low-density non-crystalline InGaZnO4 (mass density 5.53 g/cm³), O atom (bonded to 2 In and 2 Zn at 1.97 to 2.18 Å), non-defective cell, melt-quench realization 2 by HSE06 on r2SCAN geometries (remark: such values missed their lab check; a learned potential made the glass; the sign means little, as η is near 1) -> ¹⁷O C_Q -2.89 MHz
amorphous indium gallium zinc oxide with an atomic ratio of In:Ga:Zn = 2:1:1, O atom (neighbours Zn at 1.96 Å (which has 4 O), Zn at 1.98 Å (4 O), In at 2.25 Å (5 O), In at 2.29 Å (6 O); 2.46 Å from the defect) at interstitial H (charge -1; as H on metal; nearest metals Zn at 1.6 Å, In at 2.1 Å, Ga at 2.7 Å, Zn at 2.8 Å and In at 3.2 Å) by DFT-r2SCAN (remark: such values missed their lab check; a learned potential made the glass; usually not the lowest form at this charge) -> ¹⁷O C_Q 4.64 MHz, EFG asymmetry parameter η 0.77
amorphous In-Ga mixed oxide with a molar In-to-Ga ratio of 1:2, O atom (bonded to 2 In and 1 Ga; 3.94 Å from the defect) at interstitial H (charge -1; as H on metal; nearest metals In at 1.8 Å, Ga at 2.1 Å, Ga at 3.1 Å, Ga at 3.4 Å and Ga at 3.7 Å) by LAK on r2SCAN geometries (remark: such values missed their lab check; a learned potential made the glass; usually not the lowest form at this charge) -> ¹⁷O C_Q 5.21 MHz
amorphous indium gallium zinc oxide with an atomic ratio of In:Ga:Zn = 3:1:1, O atom (bonded to 1 In, 1 Ga and 1 Zn; 3.54 Å from the defect) at an O vacancy holding one H (charge +1; as H on metal; the missing O was bonded to 2 In and 2 Zn; nearest metals Zn at 1.8 Å, In at 2.2 Å, Zn at 2.6 Å, In at 3.1 Å and Ga at 3.1 Å) by HSE06 on r2SCAN geometries (remark: such values missed their lab check; a learned potential made the glass) -> ¹⁷O C_Q -2.89 MHz
amorphous In-Zn mixed oxide with a molar In-to-Zn ratio of 1:3, O atom (bonded to 1 In and 3 Zn; 3.20 Å from the defect) at interstitial H (charge -1; as H on metal; nearest metals Zn at 1.6 Å, Zn at 1.8 Å, In at 2.2 Å, Zn at 2.6 Å and Zn at 3.4 Å) by LAK on r2SCAN geometries (remark: such values missed their lab check; a learned potential made the glass; usually not the lowest form at this charge; includes a lasting rearrangement of the glass; the sign means little, as η is near 1) -> ¹⁷O C_Q 1.87 MHz
amorphous In-Ga-Zn oxide (In:Ga:Zn = 4:2:3), O atom (bonded to 1 In and 2 Zn; to 2 In and 2 Zn without the defect; 2.02 Å from the defect) at interstitial H (charge -1; as a hydroxyl; nearest metals Zn at 2.4 Å, Ga at 2.5 Å, Zn at 3.0 Å, In at 3.2 Å and Ga at 3.3 Å) by HSE06 on r2SCAN geometries (remark: such values missed their lab check; a learned potential made the glass; it may ionize in a larger cell; metals trap two of the electrons, and in HSE06 such forms are almost never as stable as charge +1; includes a lasting rearrangement of the glass; the sign means little, as η is near 1) -> ¹⁷O C_Q 3.13 MHz
amorphous indium gallium zinc oxide with an atomic ratio of In:Ga:Zn = 1:1:2, O atom (bonded to 1 In and 2 Ga at 1.87 to 2.26 Å), non-defective cell, melt-quench realization 1 by LAK on r2SCAN geometries (remark: such values missed their lab check; a learned potential made the glass) -> ¹⁷O C_Q -3.83 MHz